HSE06 on r2SCAN geometries gives an In atom (bonded to 5 O; to 6 O without the defect; 2.31 Å from the defect) at an O vacancy (charge 0; the missing O was bonded to 1 In and 2 Ga; nearest metals Ga at 1.5 Å, Ga at 1.6 Å, In at 2.3 Å, Zn at 3.1 Å and Ga at 3.4 Å) in amorphous indium gallium zinc oxide with an atomic ratio of In:Ga:Zn = 1:1:2 (remark: such values missed their lab check, which had only other elements; a learned potential made the glass) an indium-115 quadrupolar coupling C_Q of -305 MHz.
r2SCAN + a Boltzmann size-effect model predicts that LuNi2Si2 (space group I4/mmm) (single-crystalline, (100) top surface, in-plane current with I ⟂ [010], specularity parameter p = 0 at all surfaces) (remark: not checked against measurements; its bulk resistivity comes from a calculation that missed its lab check) has a square-wire resistivity at 295 K and 5 nm linewidth of 22.8 μΩ-cm, a square-wire resistivity at 295 K and 10 nm linewidth of 17.1 μΩ-cm and a square-wire resistivity at 295 K and 20 nm linewidth of 14.2 μΩ-cm.
r2SCAN with half a core hole predicts that an O atom (neighbours Zn at 1.92 Å (which has 4 O), In at 2.03 Å (6 O), In at 2.13 Å (6 O); 3.4 Å from the defect) at an O vacancy (charge 0; the missing O was bonded to 2 In and 2 Zn; nearest metals In at 1.3 Å, In at 1.8 Å, Zn at 2.3 Å, Zn at 2.7 Å and Ga at 3.5 Å) in amorphous indium gallium zinc oxide with an atomic ratio of In:Ga:Zn = 2:1:1 (remark: such values missed their lab check; a learned potential made the glass; includes a lasting rearrangement of the glass) has a chemical shift of the O K absorption edge onset vs. the same atom with the defect absent of -0.57 eV and an E_centroid(with defect) − E_centroid(without defect) for the same atom's O K-edge absorption of -0.16 eV.
r²SCAN gives an O atom (bonded to 2 In and 1 Ga; 2.14 Å from the defect) at interstitial H (charge -1; as a hydroxyl; nearest metals Ga at 2.7 Å, In at 2.7 Å, In at 2.8 Å, In at 2.9 Å and In at 3.1 Å) in amorphous In-Ga-Zn oxide (In:Ga:Zn = 2:2:1) (remark: not checked against measurements; a learned potential made the glass; metals trap two of the electrons, and in HSE06 such forms are almost never as stable as charge +1; without the cell's charged background, about 0.2 eV higher per unit of positive charge; with the core hole its sign may differ) an initial-state chemical shift of the O 1s binding energy from its mean in the defect-free film of 0.40 eV and an initial-state ΔBE(O 1s) vs. the same atom without the defect of 0.31 eV.
transition-state theory on rev-vdW-DF2//r2SCAN+rVV10 predicts that the reaction MoCl5 → MoCl4* + Cl* at a full inhibitor layer of thiophene (bound by thiophene → C4H4S*; 2.7 per nm²), less one molecule per cell, on bare W(110) surface (A = 1.48 nm², P = 10 Pa) (remark: not checked against measurements; with estimated vibrations) has a log10 of the rate constant from the adsorbed state in s⁻¹ at 400 °C of 12.8.
PBEsol on r2SCAN+rVV10 geometries predicts that TiO2:La,H (rutile, 1 La_Ti + 1 H_i in 8 f.u.) (stress-free P1 cell, most stable atomic arrangement found, axes from the ideal rutile unit cell (a ≤ b)) (remark: not checked against measurements; the rutile cell is partly reconstructed) has an average oxygen Born charge along a of -2.52 e, an average Born effective charge of O along the b axis of -2.61 e, a mean Born effective charge Z*_cc of O of -3.13 e, an average hydrogen Born charge along a of 0.51 e, an average Born effective charge of H along the b axis of 0.45 e and a mean Born effective charge Z*_cc of H of 0.35 e.
ωB97M-V without VV10//ωB97X-D3(BJ) predicts that gaseous Fe(chd)(CO)2 (name: dicarbonyl(1,3-cyclohexadiene)iron) (remark: not checked against measurements; a ground state's spin is unsure) has a mean static electronic polarizability ⟨α⟩ of 18.3 Å3.
r2SCAN+rVV10 on r2SCAN geometries gives decohesion between adjacent (100) planes in MgAl2O4 (space group Fd-3m) (spinel structure, a corrugated cut whose sides interlock by 0.22 Å, with O outermost on both sides) (remark: not checked against measurements; the slab may have begun to change phase, so it may depend on the thickness) a relaxed cleavage energy (sum over both faces, 1×1 cell) of 4.66 J m⁻².
LAK on r2SCAN geometries gives an O atom (bonded to 1 Ga and 2 Zn; 2.51 Å from the defect) at an O vacancy (charge +2; the missing O was bonded to 1 In, 1 Ga and 1 Zn; nearest metals Ga at 1.8 Å, Zn at 1.8 Å, In at 2.2 Å, Zn at 2.8 Å and Zn at 3.3 Å) in low-density amorphous InGaZnO4 (5.53 g/cm³) (remark: such values missed their lab check; a learned potential made the glass) a nuclear quadrupole coupling constant C_Q of ¹⁷O of 5.13 MHz.
optB88-vdW//rev-vdW-DF2 gives SiH2OC(CH3)(CHC(CH3)(O))* on Mo(321) (remark: the same calculation in rev-vdW-DF2 missed its lab check) a ΔE_form (ref. CH4(g), H2O(g), SiH4(g), H2(g)) of 0.52 eV.
r2SCAN+rVV10 predicts that the reaction Ga-O + H2O → Ga-OH + H-O of one molecule with one Ga-O bond in glassy Ga2O3 (single representative site, originally r(Ga–O) = 1.84 Å, 5 O on the target Ga, 3 Ga on the leaving O, angles to the bond 99°/129°, molecule alongside prior to reaction) (remark: a learned potential made the glass; other bonds change too) has a Bader charge on the attacked Ga atom of 1.94 e, a partial charge (Bader) on the leaving O of -1.27 e, a net Bader charge on the reacting molecule's O of -1.32 e and an AIM charge on the hydrogen atom being transferred of 0.65 e.
GGA-PBEsol gives Mn diffusion along the coincidence interface of Cu(111) with Si-terminated 3C-SiC(111) (commensurate 13:9 interface supercell, rotated 13.9°, SiC strained -1.4%/-1.4%) (remark: the same calculation in r2SCAN missed its lab check; an idealized interface) an E_m(Mn_Cu–V_Cu) along [-101] of 1.11 eV and an E_m(Mn_Cu–V_Cu) along [1-21] of 1.11 eV.